## W3MoSe2Te6 in P-6m2, hexagonal, neutral Te_{Se}, pure-element reservoirs, 36-atom supercell
PET-OMAD-S (machine-learned potential) results
remark: doubtful: it includes the strain energy of another functional's geometry
E_f: 0.58 eV

## Co-Ag-Cu compound Co3Ag2Cu2 in I4mm, tetragonal, (100) slab, film 4.0 angstroms in thickness
EAM (force field) results
surface energy γ: 1.65 J/m2

## barium strontium platinum silicide BaSrPtSi in R3m, rhombohedral, (11-20) slab, film 4.3 angstroms in thickness
HSE06 hybrid DFT results
remark: doubtful: it includes the strain energy of another functional's geometry
surface energy γ: 0.59 J/m2

## TiAgAl2 in P4/mmm, neutral Ti-on-Ag antisite, 32-atom cell, from the pure elements
r2SCAN meta-GGA results
E_f: -0.05 eV

## Mg-Zr-Rh compound MgZr4Rh5 in P4/mmm, tetragonal, (110) slab, film 9.2 angstroms in thickness
r²SCAN+rVV10 results
surface energy γ: 1.75 J/m2

## Au3InGaSb in P21/m, (001) surface, 8.1 Å film
r2SCAN meta-GGA results
mean nearest-neighbour (NN) spacing: 2.661 Å
vertical distance between the film's topmost and bottommost nuclei: 6.270 Å
smallest interatomic separation: 2.607 Å

## indium zirconium fluoride In2ZrF6 in C2/m, monoclinic, (010) slab, film 15.5 angstroms in thickness
DFT-LDA results
calculated band-gap energy: 3.18 eV

## rhombohedral BaBiO3 in R-3, Y substituting for Bi (site 1 of 2), 1 in 6
optB88-vdW results
calculated largest E_g near the Fermi energy: 0.734 eV
calculated highest occupied to lowest unoccupied eigenvalue gap: 0.734 eV

## Au-Ag-In compound Au12AgIn3 in Amm2, orthorhombic, neutral Ag_{In} (site 1 of 2), 32-atom host supercell
r2SCAN meta-GGA results
average outward movement of the atoms coordinating the defect site: -0.014 Å
maximum atomic displacement in the host lattice: 0.027 Å

## CdHgZn2Te4 in R3m, B substituting for Zn (site 2 of 2), 1 in 8
r²SCAN+SOC results
remark: doubtful: it includes the strain energy of another functional's geometry
substitutional energy: 3.77 eV

## hafnium tin sulfide HfSnS4 in Imma, orthorhombic
LAK results
volume: 24.0 Å³ per atom

## W-Rh-Pt compound WRh4Pt4 in I4/mmm, tetragonal, (001) slab, film 3.9 angstroms in thickness
DFT-LDA results
work function: 5.57 eV

## indium phosphide InP, (100) surface slab, about 14 Å thick, with arsenic in place of the outermost phosphorus
DFT (PBEsol) results
E_vac − E_VBM: 4.95 eV

## Nb-V-Mo compound NbVMo2 in Fm-3m, cubic, (110) slab, film 4.4 angstroms in thickness
HSE06 hybrid DFT results
work function: 4.40 eV

## TaTe4I in P-1, triclinic, 2D sheet, number of layers: 2
HSE06+D3 results
calculated band-gap energy: 0.90 eV

## Ta3B2As in P63/mmc, neutral As-on-B antisite, 36-atom cell, from the pure elements
r2SCAN meta-GGA results
E_f: 2.30 eV

## Ta3TiC2Sn2 in P3m1, trigonal, neutral Ta_{i}, pure-element reservoirs, 32-atom supercell
HSE06 hybrid DFT results
remark: doubtful: it includes the strain energy of another functional's geometry
E_f: 6.72 eV

## cesium nickel bromide Cs2NiBr5 in I4mm, tetragonal
HSE06 hybrid DFT results
calculated band-gap energy: 1.05 eV

## ordered Ge0.2Si0.8O2 in F222, orthorhombic, neutral V_{O} (site 1 of 3), pure-element reservoirs, 30-atom supercell
r2SCAN meta-GGA results
remark: doubtful: two programs disagree under PBEsol
E_f: 4.73 eV

## Sn3TeSe3(100) slab in P21/m, monoclinic, film 8.8 angstroms in thickness
HSE06 hybrid DFT results
work function: 5.04 eV

## B1 NaCl(001) slab, film 5.6 angstroms in thickness
r2SCAN meta-GGA results
vertical distance between the film's topmost and bottommost nuclei: 2.913 Å

## nickel tin arsenide Ni2SnAs in Pmmn, orthorhombic
r2SCAN meta-GGA results
calculated band-gap energy: 0.00 eV

## pyrite-type SiN2, Pt_{Si}, substitution level 1/8
r2SCAN meta-GGA results
remark: doubtful
substitutional energy: 4.35 eV

## Y8BTe4Se3 in R-3m, rhombohedral
r²SCAN+SOC results
density of states within about 0.4 eV of the Fermi energy: 0.344 states/eV per atom

## Ba2SrLu2O5Te in I4/mmm, tetragonal
HSE06 hybrid DFT results
formation energy per atom: -3.04 eV/atom

## Ni3Al3Ga in R-3m
r2SCAN meta-GGA results
formation energy per atom: -0.52 eV/atom

## Ba2LaTaO6 in R-3, Ir substituting for Ta, 1 in 4
DFT (PBEsol) results
net μ_spin per cell: 2 μB
maximum site-projected spin moment: 0.932 μB

## barium scandium iron oxide Ba3ScFe2O9 in P-3m1, trigonal, neutral V_{Ba} (site 1 of 2), 30-atom host supercell
HSE06 hybrid DFT results
density of states within about 0.4 eV of the Fermi energy: 0.153 states/eV per atom
degree of spin polarisation around E_F: 27.11 %
net μ_spin per cell: 14.06 μB
maximum site-projected spin moment: 3.163 μB

## Mn4AlFeCo2C8 in C2
HSE06 hybrid DFT results
total magnetic moment per atom: 0.67 μB per atom

## ordered Cd0.8Hg0.2S(010) slab in Imm2, orthorhombic, film 10.3 angstroms in thickness
r2SCAN meta-GGA results
EA: 4.53 eV

## magnesium cadmium zinc telluride MgCdZnTe3 in Imm2, orthorhombic, (010) slab, film 11.2 angstroms in thickness
HSE06 hybrid DFT results
E_vac − E_VBM: 5.90 eV

## cesium ruthenium oxide Cs4RuO4 in I4/m, tetragonal, (100) slab, film 8.5 angstroms in thickness
r2SCAN meta-GGA results
remark: not the ground state
E_vac − E_VBM: 1.67 eV